## Lu2Os3Re (P63/mmc, hexagonal), no spin
r2SCAN meta-GGA results
bulk modulus: 237 GPa

## B2Os2Sr (Fddd, orthorhombic)
r2SCAN meta-GGA results
bulk modulus: 174 GPa

## B2Ir3La (P6/mmm, hexagonal), no spin
r2SCAN meta-GGA results
bulk modulus: 247 GPa

## CaMo2O7 (P-1, triclinic)
r2SCAN meta-GGA results
bulk modulus: 19 GPa

## LiS2W (P21/m, monoclinic)
r2SCAN meta-GGA results
bulk modulus: 90 GPa

## GePd3Rh3Sn2 (P-62m, hexagonal)
r2SCAN meta-GGA results
bulk modulus: 169 GPa

## NdPd4Sb12 (Im-3, cubic)
r2SCAN meta-GGA results
bulk modulus: 77 GPa

## BZr (Pbam, orthorhombic)
DFT (PBE) results
bulk modulus: 162 GPa

## ordered Hg0.5Cd0.5Te (P212121, orthorhombic)
r2SCAN+rVV10 results
bulk modulus: 22 GPa

## MoN4Ta3 (P-6m2, hexagonal)
DFT (PBE) results
bulk modulus: 338 GPa

## LiNSr (P42/mmc, tetragonal)
r2SCAN meta-GGA results
bulk modulus: 58 GPa

## DyMg4 (P21/m, monoclinic), no spin
DFT (PBE) results
bulk modulus: 39 GPa